Calculated properties

When the second transition state for Al–N bond cleavage in AlF2(H2O)-NHAl(OH)2(H2O) (AlN cluster model) by HCl in aqueous solution (3 further explicit waters, etchant at 1 mol/L, its parts already together, a path on which the metal first binds the new group; at this point: Al-N breaks) is calculated with B3LYP-D4/C-PCM, the Al–N distance to the leaving group is 2.978 Å and the imaginary frequency (absolute value) is 93 cm^-1. We ran ωB97X-D3(BJ) on the reactant complex of the gas-phase ligand exchange Sc(Me-amd)Cp2 + AlH3 → ScHCp2 + AlH2(Me-amd) (singlet; Me-amd: N,N'-dimethylacetamidinate) and found that its Al–N separation for the bond created by the reaction is 2.04 Å and its Mayer bond order of the new Al–N bond made by the reaction is 0.49. When the second transition state for Al–N bond cleavage in AlCl2(H2O)-NHAl(OH)2(H2O) (AlN cluster model) by HF in aqueous solution (3 further explicit waters, etchant at 1 mol/L, a path on which the metal first binds the new group; at this point: Al-N breaks) is calculated with B3LYP-D4/C-PCM, the Al–N distance to the leaving group is 2.959 Å and the imaginary frequency (absolute value) is 104 cm^-1. When TS1 for Al–N cleavage by HBr in the AlN cluster model AlCl2(H2O)-NH2 in aqueous solution (3 further explicit waters, etchant at 1 mol/L, its parts already together, a path on which the metal first binds the new group; at this point: Al-Br forms) is calculated with B3LYP-D4/C-PCM, the Al–N distance to the leaving group is 1.991 Å, the imaginary frequency (absolute value) is 38 cm^-1, the internuclear distance of the nascent Al–Br bond is 2.971 Å and the angle θ between the incipient bond and the bond to the leaving group (LG) is 81 degrees. We ran B3LYP-D4/C-PCM on the intermediate that forms as H3PO4 cleaves the Al–N bond of an aqueous Al(OH)2(H2O)-NH2 cluster representing AlN (3 further explicit waters, etchant at 1 mol/L, a path on which the metal first binds the new group; at this point: with the bond whole and a new group other than water on the metal) and found that its Al–N distance to the leaving group is 2.020 Å.